{"formula": "IrO2", "sg": "P42/mnm", "case": "B trapped at a vacancy of Ir, B next to 3 O", "xc": "r2SCAN", "B Bader charge [e]": 2.39, "Bader atomic volume of boron [Å^3]": 1.6}
{"formula": "bare hexagonal La2O3(0001)", "case": "B atom (in B2H6; bonded to 4 H, and to La of the surface) of reacted B2H6 (rearranged), coverage 0.83 per nm²", "xc": "r²SCAN on r²SCAN+rVV10 geometries", "remark": "other products may be lower", "Q_Bader of B (ground state) [e]": 1.76}